Calculated properties

a free-standing (100) film of 5 cation layers cut from rock salt (Fm-3m) AlN, bare by r²SCAN+rVV10 (remark: not checked against measurements) => surface stress along the 2.85 Å cell edge (tensile positive) 6.18 N/m, in-plane surface stress normal to the 2.85 Å lattice vector (positive = tensile) 6.18 N/m, magnitude of the surface shear stress along the 2.85 Å cell edge 0.00 N/m